Computed values

crystal  symmetry  functional  remark  alloy formation enthalpy from the I-4m2 parent compounds RbAgHgSe$_2$ and RbAgCdSe$_2$ [meV/atom]
Ag2 Cd1 Hg1 Rb2 Se4  C222  sX-LDA  doubtful: it includes the strain energy of another functional's geometry  0.415